Simulation summary

At the MACE-MPA-0 (machine-learned potential) level, the (001) surface of Ag3Al [C2/c] (7.0 Å film) shows a surface energy per unit area of 0.72 J m-2. At the PBEsol level, Zn4AgLa5 [P4/mmm, #123] shows a bulk modulus B of 54 GPa. According to r2SCAN, the (110) surface of Ba2SrGa [P4/mmm] (14.5 Å film) has a surface energy per unit area of 0.41 J m-2. According to vdW-DF-cx, NbRbCsCl4Br2 [I-4m2, #119] has an atomic volume of 28.8 A^3/atom.